Computed values

- Ba4PtPd2 in I-42d: hybrid DFT (HSE06) density of states within about 0.4 eV of the Fermi energy 0.467 states/eV per atom
- Zr3Nb2CN4 in Cm: optB88-vdW density of states within about 0.4 eV of the Fermi energy 0.354 states/eV per atom